DFT results

crystal  system  theory  remark  thermochemical threshold energy at 0 K [eV]
gas-phase dissociative ionization e⁻ + (SiMe2OMe)2O → CH3Si(O)(CH3)OSi(CH3)2OCH3⁺ (rearranged) + CH3 + 2 e⁻  parent molecule: 1,3-dimethoxytetramethyldisiloxane  r2SCAN-D4//ωB97X-D3(BJ)  not checked against measurements  8.62
gas-phase DEA reaction RhCl(OH) + e⁻ → Rh(OH)⁻ + Cl  -  PBE0-D3(BJ)//ωB97X-D3(BJ)  not checked against measurements; a ground state's spin is unsure  2.58
the gas-phase dissociative electron attachment e⁻ + AlH2(SH) → AlH(SH)⁻ + H  -  CCSD(T)//ωB97X-D3(BJ)  not checked against measurements  2.01
gas-phase dissociative electron attachment e⁻ + 4-MeC6H4NH2 → C7H7 (SMILES Cc1cc[c]cc1) + NH2⁻  parent molecule: 4-methylaniline  r2SCAN-D4//ωB97X-D3(BJ)  not checked against measurements  3.64
gas-phase dissociative ionization e⁻ + HNEt2 → NHEt⁺ (rearranged) + C2H5 + 2 e⁻  parent molecule: diethylamine  PBE0-D3(BJ)//ωB97X-D3(BJ)  -  8.70
gas-phase ion-pair formation e⁻ + IrCp(C2Me2)(CO) → IrCp(CO)⁻ + MeC≡CMe⁺ + e⁻  C2Me2: 2-butyne  ωB97M-V//ωB97X-D3(BJ)  not checked against measurements  10.16
polar dissociation of an isolated FeOBr<sub>2</sub> molecule to FeOBr⁺ and Br⁻ by electron impact  -  PBE0-D3(BJ)//ωB97X-D3(BJ)  not checked against measurements  8.66
the gas-phase dissociative ionization e⁻ + MnO2F → MnO2⁺ + F + 2 e⁻  -  B2GP-PLYP-D3(BJ)//ωB97X-D3(BJ)  not checked against measurements; the double hybrid and the other functionals disagree; a ground state's spin is unsure; spin-contaminated; an electronic state is unsure  16.49
neutral loss of PF<sub>3</sub> on electron ionization of gaseous Mo(PF<sub>3</sub>)<sub>5</sub> (products: Mo(PF<sub>3</sub>)<sub>4</sub>⁺ + PF<sub>3</sub> + 2 e⁻)  -  B2GP-PLYP-D3(BJ)//ωB97X-D3(BJ)  not checked against measurements  10.28
WCl<sub>4</sub>(NH<sub>2</sub>)⁺ + Cl + 2e⁻ channel in electron ionization of gaseous WCl<sub>5</sub>(NH<sub>2</sub>)  -  r2SCAN-D4//ωB97X-D3(BJ)  not checked against measurements  10.28
gas-phase dissociative electron attachment e⁻ + SeH(SiMe3) → SeH + SiMe3⁻  -  B2GP-PLYP-D3(BJ)//ωB97X-D3(BJ)  not checked against measurements  2.74
ZnH⁺ + F + 2e⁻ channel in electron ionization of gaseous ZnHF  -  PBE0-D3(BJ)//ωB97X-D3(BJ)  not checked against measurements  13.23
NH<sub>2</sub>⁺ + Ge + 2e⁻ fragmentation channel of gas-phase Ge(NH<sub>2</sub>) under electron ionization  -  CCSD(T)//ωB97X-D3(BJ)  not checked against measurements; an atom's spin-orbit lowering may be too small  14.74
polar dissociation of an isolated GaHF molecule to GaF⁺ and H⁻ by electron impact  -  r2SCAN-D4//ωB97X-D3(BJ)  not checked against measurements  10.81
gas-phase ion-pair formation e⁻ + GaCl2(NEt2) → GaCl2⁻ + NEt2⁺ (rearranged) + e⁻  -  B2GP-PLYP-D3(BJ)//ωB97X-D3(BJ)  not checked against measurements  5.28
reaction CF<sub>3</sub>CH<sub>2</sub>OH(g) + e⁻ → OCH<sub>2</sub>CF<sub>3</sub>⁺(g, rearranged) + H⁻(g) + e⁻  parent molecule: 2,2,2-trifluoroethanol  CCSD(T)//ωB97X-D3(BJ)  not checked against measurements  11.62
the gas-phase ion-pair formation e⁻ + PH2Me → PHMe⁺ + H⁻ + e⁻  -  ωB97M-V//ωB97X-D3(BJ)  not checked against measurements  11.23
the gas-phase ion-pair formation e⁻ + FeOF → FeF⁺ + O⁻ + e⁻  -  B2GP-PLYP-D3(BJ)//ωB97X-D3(BJ)  not checked against measurements; a ground state's spin is unsure  11.26
gas-phase dissociative ionization e⁻ + CrO2H(OiPr) → CrO2(OiPr) + H⁺ + 2 e⁻  -  PBE0-D3(BJ)//ωB97X-D3(BJ)  not checked against measurements; the double hybrid and the other functionals disagree  15.75
gas-phase dissociative attachment (e + InH<sub>2</sub>(NH<sub>2</sub>) → NH<sub>2</sub>⁻ + InH<sub>2</sub>)  -  CCSD(T)//ωB97X-D3(BJ)  not checked against measurements  2.60
PF<sub>2</sub>⁺ + O + 2e⁻ channel in electron ionization of gaseous POF<sub>2</sub>  -  ωB97M-V//ωB97X-D3(BJ)  not checked against measurements  13.77
gas-phase ion-pair formation e⁻ + BMe2(OtBu) → BMe2⁺ + OtBu⁻ + e⁻  -  ωB97M-V//ωB97X-D3(BJ)  not checked against measurements  9.91
neutral loss of CF<sub>3</sub> on electron ionization of gaseous In(CF<sub>3</sub>)<sub>2</sub> (products: In(CF<sub>3</sub>)⁺ + CF<sub>3</sub> + 2 e⁻)  -  B2GP-PLYP-D3(BJ)//ωB97X-D3(BJ)  not checked against measurements  8.76
the gas-phase ion-pair formation e⁻ + CuCp(PF3) → Cu(PF3)⁺ + Cp⁻ + e⁻  -  B2GP-PLYP-D3(BJ)//ωB97X-D3(BJ)  not checked against measurements  8.71